First-principles data

Formula  Space group  System  Method  r_min(Re–As), charge state q = +1 [Å]  Re off-site displacement, q = +1 [Å]  r_min(Re–As), charge state q = 0 [Å]  Re off-site displacement, q = 0 [Å]
zinc-blende GaAs  F-43m  Re on Ga's site  HSE06  2.40  0.06  2.38  0.03